- hydrogen-occupied oxygen vacancy (one H) in a-In-W-Zn-O, metal atomic ratio In:W:Zn = 3:1:2: DD-PBE0 (remark: a learned potential made the glass; not checked against measurements) standard deviation over vacancy sites of the energy change per H on trapping H from H2 gas, charge 0 for the empty and +1 for the filled vacancy, Fermi level at the conduction band minimum (CBM) 0.30 eV, standard deviation over vacancy sites of the energy change per H on trapping H from H2 gas, charge +2 for the empty and +1 for the filled vacancy, Fermi level at the conduction band minimum (CBM) 0.56 eV